First-principles data

| compound | case | method | remark | log10 of the reactive sticking coefficient at 300 °C, neglecting site blocking by the layer |
|---|---|---|---|---|
| surface reaction N$_2$H$_4$(ads) → 2 NH$_2$(ads) on Ru(0001) with 1.9 preadsorbed Cp ligands per nm² | lateral cell area: 1.59 nm² | harmonic transition-state theory on rev-vdW-DF2 | this method missed its lab check on clean surfaces' barriers; any barrier to entering the layer is left out | 0.0 |
| reaction Mo(CH2CHCH2)Cp(CO)2* → Mo(cyclo[CCHCHCHCH])(CH2CHCH2)(CO)2* + H* on Mo(110) precovered with 1.7 CH2CHCH2 per nm² | lateral cell area: 1.75 nm² | harmonic transition-state theory on RPBE//rev-vdW-DF2 | may be too fast, as any rise to the separated fragments isn't counted | -3.0 |